Computed values

Within HSE06, F3 Gd1 (Fm-3m, no. 225) is found to have a calculated band gap of 7.8 eV. In experiments on F3 Gd1 (Pnma), the band gap is 11.0 eV (film).
Cu8 Ge7 N8 O8 Sn1 (Cm, no. 8) was studied in r2SCANh, where its calculated band gap equals 1.8 eV.